scalar-relativistic r2SCAN predicts that an isolated pair of neutral Ge and In atoms (lowest electronic state found, spin-unrestricted) has an expectation value of S² at a separation of 2.4 Å of 3.76.
scalar-relativistic r2SCAN gives an isolated P⁰–Mo⁰ atom pair (spin treatment: unrestricted, state: lowest found) an expectation value of S² at a separation of 0.2 Å of 3.75, an expectation value of S² at a separation of 0.25 Å of 3.75, an expectation value of S² at a separation of 0.3 Å of 3.75, an expectation value of S² at a separation of 0.35 Å of 3.75, an expectation value of S² at a separation of 0.4 Å of 0.75 and an expectation value of S² at a separation of 0.45 Å of 0.75.
scalar-relativistic r2SCAN gives an isolated pair of neutral He and Ca atoms (lowest electronic state found, spin-unrestricted) an expectation value of S² at a separation of 1.2 Å of 0.00, an expectation value of S² at a separation of 1.3 Å of 0.00, an expectation value of S² at a separation of 1.4 Å of 0.00, an expectation value of S² at a separation of 1.5 Å of 0.00, an expectation value of S² at a separation of 1.6 Å of 0.00 and an expectation value of S² at a separation of 1.8 Å of 0.00.
scalar-relativistic r2SCAN gives an isolated neutral Cu–Cu atom pair (spin treatment: unrestricted, state: lowest found) an expectation value of S² at a separation of 0.6 Å of 0.00, an expectation value of S² at a separation of 0.7 Å of 2.01, an expectation value of S² at a separation of 0.8 Å of 6.00, an expectation value of S² at a separation of 0.9 Å of 2.01, an expectation value of S² at a separation of 1 Å of 2.01 and an expectation value of S² at a separation of 1.1 Å of 0.50.